{"compound": "C11b NbSi2", "space_group": "I4/mmm", "system": "(001) surface, 12.3 Å film", "method": "GGA-PBE", "remark": "doubtful: it includes the strain energy of another functional's geometry", "specific surface energy [J m⁻²]": 1.78}
{"compound": "Au", "system": "(111) surface, d_slab = 14.1 Å", "method": "MS2", "remark": "doubtful: it includes the strain energy of another functional's geometry", "specific surface energy [J m⁻²]": 1.03, "experiment": "Au (fcc, Fm-3m): mean surface energy 1.4 J/m² (solid surface tension)"}